DFT results

PBEsol (partly with r2SCAN force constants) + T-matrix and Boltzmann transport gives Ta at the Ga position (TaGa) in IGZO (space group R3m, No. 160) (ordered approximant, +2 charged defect, excl. free-carrier scattering, directional avg.) (remark: the same calculation in r2SCAN missed its lab check on dopants that give free carriers; the defect's scattering is probably a little low; the real, disordered material conducts heat much less well) a lattice thermal conductivity at 300 K (1e17 defects/cm³) of 23.2 W/(m K), a lattice thermal conductivity at 300 K (1e18 defects/cm³) of 23.2 W/(m K), a lattice thermal conductivity at 300 K (1e19 defects/cm³) of 22.6 W/(m K), a lattice thermal conductivity at 300 K (1e20 defects/cm³) of 18.8 W/(m K) and a lattice thermal conductivity at 300 K (1e21 defects/cm³) of 10.4 W/(m K).

r2SCAN+rVV10 gives a single Pt adatom at an A step (with a square microfacet) of Pt(111) (remark: this method missed its lab check on barriers; the slab's magnetism may be an artefact) a hopping barrier on the upper terrace of 0.319 eV, a hopping barrier along the step's foot of 0.870 eV, a barrier for descending the step by a hop, from its upper edge of 0.495 eV, a Ehrlich-Schwoebel barrier by a hop (descent saddle less terrace saddle) of -0.083 eV, a barrier for descending the step by exchange, from its upper edge of 0.381 eV and a Ehrlich-Schwoebel barrier by exchange (descent saddle less terrace saddle) of -0.197 eV.